First-principles data

one Cu atom on free-standing monolayer 1H-MoS2 with one S vacancy in the upper face, at 2% biaxial tension by RPBE on r²SCAN+rVV10 geometries (remark: not checked against measurements) -> crossing barrier from the upper face to the lower face, with the landed adatom as initial state 4.02 eV, through-layer migration barrier for an atom landing on the lower face, relative to its landing site 2.95 eV
fluorine-passivated α-Al2O3(0001) with 15.3 fluorine atoms per nm², reaction Al(CH3)* + F* + Al(CH3)3(g) → Al(CH3)2* + AlF(CH3)2(g) at a top Al atom (originally bonded to 3 O and 3 F), 1.37 nm² supercell by RPBE//r²SCAN+rVV10 (remark: not checked against measurements) -> ligand uptake energy (negative = exothermic) 1.29 eV
splitting of Si(CH3)3–CH3 (a cluster mimicking low-k organosilica) at the Si–C bond by F⁻ in water, 3 extra explicit H2O, [etchant] = 1 M, direct route, no adduct by LC-ωPBE-D3(BJ)/SMD//B3LYP-D4 (remark: this method missed its lab check) -> G(reactant complex) − G(separated reactants) at 25 °C 30.0 kJ/mol, Gibbs energy of the transition state relative to the separated reactants (Si-F forms, Si-C breaks and 2 H transfers, 25 °C) 214.1 kJ/mol, Gibbs free energy of the product complex relative to the separated reactants at 25 °C 4.8 kJ/mol
amorphous In-Ga-Zn oxide (In:Ga:Zn = 1:1:2), Zn atom (bonded to 4 O; 2.94 Å from the defect) at interstitial H (charge -1; as H on metal; nearest metals Zn at 1.7 Å, In at 1.9 Å, Zn at 2.3 Å, Zn at 2.9 Å and Ga at 3.1 Å) by r²SCAN (remark: such values missed their lab check; a learned potential made the glass; usually not the lowest form at this charge; includes a lasting rearrangement of the glass) -> ⁶⁷Zn NQCC (C_Q) 28.4 MHz, electric field gradient asymmetry parameter 0.35
atomic H adsorbed on Si-terminated CoSi2(111) precovered with 4.0 (Cp) per nm², 1.49 nm² cell by RPBE//rev-vdW-DF2 (remark: the same calculation in rev-vdW-DF2 missed its lab check on clean surfaces; the clean surface's cell may differ in width) -> ΔΔE_ads vs. clean surface (positive = weaker binding) -0.06 eV
isolated neutral V–In diatomic system, In → V (at rest), vs. E_lab, classical scattering on the repulsive part of V(r), lowest state found by scalar-relativistic r²SCAN (remark: not checked against measurements) -> nuclear stopping cross-section Sn(E) at E = 325 eV 619 eV Å², nuclear stopping cross-section Sn(E) at E = 976 eV 1110 eV Å², nuclear stopping cross-section Sn(E) at E = 3254 eV 1960 eV Å², nuclear stopping cross-section Sn(E) at E = 9762 eV 3070 eV Å²
baddeleyite (ZrO2), F_O–F_i pair, lowest-energy configuration for each charge state by DD-r²SCAN (remark: not checked against measurements) -> ΔV_rel (q = -1, EF = EV) 2.7 Å3, relaxation volume in charge state -1 with the Fermi level at the conduction band minimum 2.4 Å3
[AlBr(N(CH3)2)2] adsorbed on Al3Ta(110) terminated by a layer of Al atoms by RPBE//rev-vdW-DF2 (remark: the same calculation in rev-vdW-DF2 missed its lab check on binding energies) -> adsorption free energy in the harmonic approximation at 200 °C and 10 Pa 0.04 eV, adsorption free energy in the harmonic approximation at 300 °C and 10 Pa 0.36 eV, adsorption free energy in the harmonic approximation at 400 °C and 10 Pa 0.68 eV
conversion of HCl and SiF3(NHSiH3) to SiF3Cl and SiH3(NH2) in an aqueous medium, undissociated solutes at 1 mol L⁻¹ in pure water, no explicit solvent molecules by LC-ωPBE-D3(BJ)/SMD//B3LYP-D4 (remark: checked against only a few measurements) -> ΔG_rxn at 25 °C 4.1 kJ/mol
clean Cu(111), inhibitor layer of butyltrihydroxysilane (bound by Si(nBu)(OH)3 → SiC4H11O3* + ½ H2), grafting density 0.7 molecules/nm², 1.48 nm² simulation cell by r²SCAN+rVV10 -> A_vdW/A_surface, with A_vdW the area covered by the molecules' van der Waals spheres 0.29, largest pinhole diameter 7.9 Å, mean thickness of the molecular layer, from the surface to each molecule's top atom 4.8 Å
dissociative electron attachment to gas-phase SOF3 yielding O⁻ and SF3 by PBE0-D3(BJ)//ωB97X-D3(BJ) (remark: not checked against measurements) -> reaction threshold energy from thermochemistry at 0 K 2.65 eV
hydroxylated α-cristobalite SiO2(101) with 4.9 single silanols per nm², reaction O-H* + SiH3(NiPr2) → O-SiH3* + HNiPr2 (first ligand exchange), 1.63 nm² supercell by r²SCAN+rVV10 -> QTAIM (Bader) charge of the reacting O atom at the transition state -1.59 e, QTAIM (Bader) charge of the reacting H atom at the transition state 0.49 e, QTAIM (Bader) charge of the reacting Si atom at the transition state 2.88 e, QTAIM (Bader) charge of the reacting N atom at the transition state -1.34 e
P_Zr in ZrSi2(021) (Si-terminated, site depth 4.3 Å), axes c < a < b, P relaxes off the site by RPBE on rescaled rev-vdW-DF2 geometries (remark: the same calculation in rev-vdW-DF2 missed its lab check on pure metals; reference state: metastable, as a structure with a displaced host atom lies lower) -> impurity segregation energy, E(this site) − E(same site type 4.6 Å deep) 0.15 eV
short-circuited Ru(0001)/Hf0.5Zr0.5O2(111)/Ru(0001) capacitor with a polar Pca2_1 film, 6 cation planes thick, ordered alloy, hcp Ru strained to fit the film, abrupt single-domain model, polarization counted from cubic fluorite, with Si in place of all the outermost cations at its top interface by PBEsol with a finer k-mesh on r²SCAN+rVV10 geometries (remark: not checked against measurements) -> excess energy of the P↑ state over the P↓ state -0.08 J/m^2
(213) twin in C11b-type MoSi2 by r²SCAN (remark: not checked against measurements) -> grain-boundary energy γGB 1.096 J/m^2, excess volume per unit area 0.08 Å
amorphous InGaZnO_x (In/Ga/Zn molar ratio 3/1/2), O atom (bonded to 2 In and 1 Ga; 2.72 Å from the defect) at an O vacancy holding two H (charge 0; as two H on metals; the missing O was bonded to 2 In and 1 Ga; nearest metals Ga at 1.8 Å, In at 2.1 Å, In at 2.4 Å, Ga at 3.4 Å and Zn at 3.5 Å) by LAK on r²SCAN geometries (remark: such values missed their lab check; a learned potential made the glass) -> C_Q (e²qQ/h) of ¹⁷O 2.65 MHz